When GdBiCr₂O₆ (Pmc2₁) is calculated with r2SCAN, the formation energy is -2.5 eV/atom.
When Ca₆FeN₅ (C2) is calculated with r2SCAN, the net magnetic moment is 0.0 μB/atom.
When BaWO₃ (Pm-3m) is calculated with r2SCAN+rVV10, the largest atomic moment is 0.57 μB, the magnetisation is 0.00 T, the size of the spin polarisation at Fermi level is 0.00 % and the lead of parallel spins over the best other order is -15 meV per magnetic atom.
When PdAu₄Be₅ (P4/mmm) is calculated with r2SCAN, the shear modulus is 50 GPa and the Young's modulus is 137 GPa.
When the (01-15) facet of GaAsSe (R-3m) is calculated with r2SCAN+rVV10, the surface energy is 0.8 J/m2.
When WMoS₄ (P-3m1) is calculated with r2SCAN+rVV10, the shear modulus is 34 GPa and the Young's modulus is 85 GPa.
We ran r2SCAN+U on NaBa₇Fe₂Ti₃Nb₃O₂₄ (R3m) and found that its formation energy is -3.1 eV/atom.
When AgNpO₄ (P2₁/c) is calculated with r2SCAN, the bulk modulus is 70 GPa.
We ran r2SCAN on Ga₂Al₄S₉ (Cc) and found that its shear modulus is 26 GPa and its Young's modulus is 64 GPa.
When the (111) surface of WP (P42mc) is calculated with r2SCAN, the surface energy is 2.0 J/m2.
When TaNb2O3 (P4/mmm) is calculated with r2SCAN, the net magnetic moment is 0.0 μB/atom.
We ran HSE06, on the structure from r2SCAN+U on KLaMn₂O₆ (Fm-3m) and found that its electronic permittivity is 7.52.